{"compound": "Ni3Al2(100)", "space_group": "#43", "system": "8.4 Å film", "method": "DFT (PBEsol)", "E_surf [J/m^2]": 2.1}
{"compound": "PdZrAs2", "space_group": "P4/nmm", "system": "(101) surface, 14.2 Å film", "method": "HSE06 hybrid DFT", "remark": "doubtful: it includes the strain energy of another functional's geometry", "E_surf [J/m^2]": 1.2}
{"compound": "lithium orthotantalate(010)", "space_group": "#12", "system": "7.6 Å film", "method": "DFT (PBEsol)", "E_surf [J/m^2]": 1.6}
{"compound": "In6Ga2Bi(100)", "space_group": "#12", "system": "9.6 Å film", "method": "DFT (PBEsol)", "E_surf [J/m^2]": 0.5}
{"compound": "TaCoNiSi3", "space_group": "R3m", "system": "(11-20) surface, 9.6 Å film", "method": "r2SCAN meta-GGA", "E_surf [J/m^2]": 2.1}
{"compound": "HfNiSi3(100)", "space_group": "#65", "system": "5.8 Å film", "method": "vdW-DF2", "remark": "doubtful: it includes the strain energy of another functional's geometry", "E_surf [J/m^2]": 0.9}
{"compound": "Fe5Ir(110)", "space_group": "#123", "system": "7.9 Å film", "method": "r2SCAN+rVV10", "E_surf [J/m^2]": 2.9}
{"compound": "chromium aluminum carbide(11-20)", "space_group": "#166", "system": "5.6 Å film", "method": "DFT (PBEsol)", "E_surf [J/m^2]": 2.9}
{"compound": "Ta10W", "space_group": "C2/m", "system": "(100) surface, 17.5 Å film", "method": "DFT-LDA", "remark": "doubtful: it includes the strain energy of another functional's geometry", "E_surf [J/m^2]": 3.1}
{"compound": "MgRu2Ge2(100)", "space_group": "#139", "system": "6.3 Å film", "method": "r2SCAN meta-GGA", "E_surf [J/m^2]": 1.8}
{"compound": "RuGa2(001)", "space_group": "#70", "system": "13.0 Å film", "method": "HSEsol", "remark": "doubtful: it includes the strain energy of another functional's geometry", "E_surf [J/m^2]": 2.2}
{"compound": "Fe8Zn", "space_group": "I4/mmm", "system": "(100) surface, 8.4 Å film", "method": "HISS", "remark": "doubtful: it includes the strain energy of another functional's geometry", "E_surf [J/m^2]": 1.8}
{"compound": "β-platinum dioxide(100)", "system": "6.7 Å film", "method": "HISS", "remark": "doubtful: it includes the strain energy of another functional's geometry", "E_surf [J/m^2]": 2.6}
{"compound": "Sr3PdP4(010)", "space_group": "#71", "system": "13.6 Å film", "method": "HSE06 hybrid DFT", "remark": "doubtful: it includes the strain energy of another functional's geometry", "E_surf [J/m^2]": 0.9}
{"compound": "Co4NiAl3(11-20)", "space_group": "#160", "system": "6.5 Å film", "method": "PET-OMat-S (machine-learned potential)", "E_surf [J/m^2]": 1.7}
{"compound": "NiCu3(001)", "space_group": "#59", "system": "12.9 Å film", "method": "HSE12s", "remark": "doubtful: it includes the strain energy of another functional's geometry", "E_surf [J/m^2]": 1.4}
{"compound": "CoPtNi2Si5(11-20)", "space_group": "#156", "system": "3.7 Å film", "method": "MACE-MPA-0 (machine-learned potential)", "E_surf [J/m^2]": 1.4}
{"compound": "Ti3MoC3(001)", "space_group": "#63", "system": "6.4 Å film", "method": "DFT (PBEsol)", "E_surf [J/m^2]": 2.0}
{"compound": "sodium(111)", "space_group": "#229", "system": "4.8 Å film", "method": "mBEEF", "E_surf [J/m^2]": 0.3, "experiment": "Na (bcc, Im-3m): mean surface energy 0.273 J/m² (polycrystal, ultrasonic measurement)"}
{"compound": "Sc6SbSe5(010)", "space_group": "#12", "system": "11.6 Å film", "method": "PET-OMat-S (machine-learned potential)", "E_surf [J/m^2]": 0.8}
{"compound": "Ti5Pd3(110)", "space_group": "#123", "system": "10.2 Å film", "method": "vdW-DF2", "remark": "doubtful: it includes the strain energy of another functional's geometry", "E_surf [J/m^2]": 1.7}
{"compound": "ordered HgSe0.2Te0.8(010)", "space_group": "#8", "system": "4.6 Å film", "method": "SevenNet-0+D3(BJ) (machine-learned potential)", "E_surf [J/m^2]": 0.2}
{"compound": "aluminum monoxycarbide(110)", "space_group": "#122", "system": "6.2 Å film", "method": "HSE06 hybrid DFT", "E_surf [J/m^2]": 1.8}
{"compound": "anatase (titanium dioxide)", "system": "(110) facet, 5.3 Å film", "method": "DFT-LDA", "E_surf [J/m^2]": 1.3, "experiment": "TiO2 (anatase, I41/amd): mean surface energy 0.7 J/m²"}